{"formula": "amorphous InGaZnO4 of low density (4.75 g/cm³)", "case": "In atom (neighbours O at 2.07, 2.10, 2.10 and 2.44 Å; H at 1.80 Å; nearest metal Ga at 3.05 Å; 1.8 Å from the defect) at interstitial H (charge -1; as H on metal; nearest metals In at 1.8 Å, Ga at 3.0 Å, Ga at 3.0 Å, In at 3.0 Å and Zn at 3.1 Å)", "xc": "HSE06 on r2SCAN geometries", "remark": "such values missed their lab check, which had only other elements; a learned potential made the glass; usually not the lowest form at this charge", "¹¹⁵In C_Q [MHz]": 299, "EFG asymmetry parameter η": 0.35}